Calculated properties

| Crystal | Space group | Theory | ΔHf [eV/atom] |
|---|---|---|---|
| monoclinic KAgPuCl₅ | C2/c | r2SCAN+U | -1.92 |
| tetragonal YPdIn₅ | P4/mmm | r2SCAN | -0.51 |
| orthorhombic SrCaGe₃ | Cmcm | r2SCAN | -0.60 |
| LiIn(SeO4)2 | C2/m | r2SCAN | -1.18 |